Calculated properties

## (110)Si/SiO2 structure, Si atom (bonded to 3 O at 1.62 to 1.63 Å and 1 Si at 2.55 Å; 1.3 Å from the defect's centre; 5.3 Å into the amorphous SiO2 from the other interface) at an O vacancy (charge 0; 5.5 Å into the amorphous SiO2 from the interface) in a stack
r2SCAN ΔSCF on HSE06 geometries results
remark: atoms' shifts narrowly missed their lab check; one small model of the interface; the frozen core made Si's shifts 12% too large in test molecules
core-level Si 2p binding-energy shift (relative to the same atom without the defect): -0.61 eV

## SiO2 on (11-20)-oriented SiC (4H polytype), Si atom (bonded to 4 O at 1.61 to 1.62 Å; 3.6 Å from the defect's centre; 3.3 Å into the amorphous SiO2 from the other interface) at interstitial C (charge 0; 4.7 Å into the amorphous SiO2 from the interface) in a stack
r2SCAN ΔSCF on HSE06 geometries results
remark: atoms' shifts narrowly missed their lab check; one small model of the interface; the frozen core made Si's shifts 12% too large in test molecules
core-level Si 2p binding-energy shift (relative to the same atom without the defect): 0.07 eV

## (001)Si/Si3N4 structure, Si atom (bonded to 1 H at 1.56 Å and 3 Si at 2.30 to 2.37 Å; bonded to the added H; 2.7 Å into the Si from the interface) at interstitial H (charge +1; 2.2 Å into the Si from the interface) in a stack
r2SCAN ΔSCF on HSE06 geometries results
remark: atoms' shifts narrowly missed their lab check; one small model of the interface; the frozen core made Si's shifts 12% too large in test molecules
core-level Si 2p binding-energy shift (relative to the mean line inside the Si without the defect): 0.67 eV

## (001)Si/Si2N2O structure, Si atom (bonded to 1 F at 1.57 Å, 1 O at 1.66 Å and 2 N at 1.69 to 1.74 Å; bonded to the added F; 3.4 Å into the amorphous Si2N2O from the interface) at a Si dangling bond (backed by two N and one O) with added F (charge 0; 3.2 Å into the amorphous Si2N2O from the interface) in a stack
r2SCAN ΔSCF on HSE06 geometries results
remark: atoms' shifts narrowly missed their lab check; one small model of the interface; the frozen core made Si's shifts 12% too large in test molecules
core-level Si 2p binding-energy shift (relative to the same atom without the defect): 1.13 eV

## SiO2/Si0.75Ge0.25(001) system with the in-plane lattice parameter fixed to that of Si, Si atom (bonded to 3 Si at 2.35 to 2.55 Å and 1 Ge at 2.47 Å; 2.1 Å from the defect's centre; 7.8 Å into the Si0.75Ge0.25 from the interface) at a Si vacancy (charge -2; 8.9 Å into the Si0.75Ge0.25 from the interface) in a stack
PBEsol ΔSCF on HSE06 geometries results
remark: atoms' shifts narrowly missed their lab check; one small model of the interface; the alloy is an ordered stand-in; the frozen core made Si's shifts 12% too large in test molecules
core-level Si 2p binding-energy shift (relative to the mean line inside the Si0.75Ge0.25 without the defect): -0.75 eV
initial-state part of the Si 2p shift (relative to the mean line inside the Si0.75Ge0.25 without the defect): -0.60 eV
final-state (screening) part of the Si 2p shift (relative to the mean line inside the Si0.75Ge0.25 without the defect): -0.15 eV

## α-Al2O3 [R-3c, No. 167], C_Al–Si_Al complex, charge 0, atom: Si with 6 O at 1.76 to 1.87 Å, part of the defect
HSE06 ΔSCF on r2SCAN geometries results
remark: such values missed their lab check; the frozen core may make Si's shifts 10 to 20% too large
core-level Si 2p binding-energy shift (relative to Si on Al's site at charge +1): -0.94 eV

## ZrSiO4 [I4_1/amd, No. 141], F_O–N_O complex, charge 0, atom: Si with 2 O at 1.61 Å, 1 N at 1.62 Å and 1 F at 1.71 Å, 1.6 Å from the defect
r2SCAN ΔSCF results
remark: such values missed their lab check; the frozen core may make Si's shifts 10 to 20% too large
core-level Si 2p binding-energy shift (relative to the perfect crystal): -0.06 eV
initial-state part of the Si 2p shift (relative to the perfect crystal): 0.08 eV
final-state (screening) part of the Si 2p shift (relative to the perfect crystal): -0.14 eV

## amorphous Al2O3/amorphous SiO2 heterostructure, Si atom (bonded to 3 O at 1.60 to 1.62 Å and 1 Si at 2.37 Å; 1.3 Å from the defect's centre; 4.1 Å into the amorphous SiO2 from the interface) at an O vacancy (charge 0; 3.1 Å into the amorphous SiO2 from the interface) in a stack
r2SCAN ΔSCF on HSE06 geometries results
remark: atoms' shifts narrowly missed their lab check; one small model of the interface; the frozen core made Si's shifts 12% too large in test molecules
core-level Si 2p binding-energy shift (relative to the mean line inside the amorphous SiO2 without the defect): -0.72 eV

## a-SiO2-coated a-InGaZnO4 (model structure 2), Si atom (bonded to 3 O at 1.59 Å and 1 H at 1.64 Å; bonded to the added H; 5.7 Å into the amorphous SiO2 from the interface) at an O vacancy with added H (charge +1; 5.7 Å into the amorphous SiO2 from the interface) in a stack
HSE06 ΔSCF results
remark: atoms' shifts narrowly missed their lab check; one small model of the interface; the frozen core made Si's shifts 12% too large in test molecules
core-level Si 2p binding-energy shift (relative to the mean line inside the amorphous SiO2 without the defect): 1.83 eV

## 4H-SiC [P63mc], F on C's site next to Ge on Si's site, 4H polytype, charge -1, on the C site with 4 Si at 1.88 to 1.90 Å and the Si site with 4 C at 1.88 to 1.89 Å, atom: Si with 3 C at 1.85 Å and 3 Si at 2.50 to 2.52 Å, 2.5 Å from the defect
HSE06 ΔSCF on r2SCAN geometries results
remark: such values missed their lab check; the frozen core may make Si's shifts 10 to 20% too large
core-level Si 2p binding-energy shift (relative to the same site in the perfect crystal): -1.58 eV
core-level Si 2p binding-energy shift (relative to the mean over Si's sites in the perfect crystal): -1.56 eV

## HfO2/SiO2 on Si0.75Ge0.25(001) strained to Si, Si atom (bonded to 1 H at 1.48 Å, 2 Si at 2.33 Å and 1 Ge at 2.38 Å; bonded to the added H; 1.6 Å into the Si0.75Ge0.25 from the Si0.75Ge0.25/SiO2 interface at the channel's upper face) at a Si vacancy with added 3 H (charge +1; 2.9 Å into the Si0.75Ge0.25 from the Si0.75Ge0.25/SiO2 interface at the channel's upper face) in a stack
HSE06 ΔSCF results
remark: atoms' shifts narrowly missed their lab check; one small model of the interface; the alloy is an ordered stand-in; the frozen core made Si's shifts 12% too large in test molecules
core-level Si 2p binding-energy shift (relative to the same atom without the defect): 0.16 eV

## Si(001)/nitrided SiO2/HfO2 stack, Si atom (bonded to 1 F at 1.59 Å, 1 O at 1.64 Å and 2 Si at 2.34 Å; bonded to the added F; 0.5 Å into the Si from the Si/SiO2 interface at the channel's upper face) at a Si dangling bond (backed by two Si and one O) with added F (charge 0; 0.2 Å into the amorphous SiO2 from the Si/SiO2 interface at the channel's upper face) in a stack
r2SCAN ΔSCF on HSE06 geometries results
remark: atoms' shifts narrowly missed their lab check; one small model of the interface; the frozen core made Si's shifts 12% too large in test molecules
core-level Si 2p binding-energy shift (relative to the same atom without the defect): 0.86 eV